Simulation summary

Crystal; Symmetry; Method; Remark; Formation energy per atom [eV atom⁻¹]
Al₃PAs₂; P3m1, No. 156; PBE+D3(BJ); -; -0.5
AgTl₄MnF₉; Pmc2₁, No. 26; PBE+U; -; -2.1
Y2InN3; C2/m; LDA; doubtful: it includes the strain energy of another functional's geometry; -1.6
Au₄C₃; R-3m, No. 166; GGA-PBEsol; -; 1.6
SnGe₅Si₂; Cm, No. 8; PET-OMat-S (machine-learned potential); -; 0.0
In₂GaN₃; Imm2, No. 44; WC; doubtful: it includes the strain energy of another functional's geometry; -0.1
Na₂AuCuO₄; Amm2, No. 38; GGA-PBEsol; -; -0.9
Pd₂Ni₆GeSi₇; Pm, No. 6; GGA-PBEsol; -; -0.6
BaHfAsBi; R3m; PET-MAD-S 1.6 (machine-learned potential); -; -1.0
aluminate sodalite Ca₄Al₆O₁₂S; -; SevenNet-l3i5+D3(BJ) (machine-learned potential); -; -3.0
Zr4Ge3Sn; P3m1; SCAN; doubtful: it includes the strain energy of another functional's geometry; -0.1
BaCaTi₂O₆; Amm2, No. 38; GGA-PBE; -; -3.1